First-principles data

DFT-PBEsol gives beta-MoB2 a phonon-limited in-plane resistivity ρab at 300 K of 12.72 μΩ-cm, a phonon-induced electrical resistivity in the c direction at 300 K of 6.161 μΩ-cm, an electron-phonon coupling parameter of 0.376 and a conduction-electron mean free path at 300 K of 9.947 nm. Experiment gives MoB2 (hexagonal, P6/mmm) a resistivity of 45 μΩ cm. Experiment gives MoB2 (phase not stated) a resistivity of 45 μΩ cm (293 K).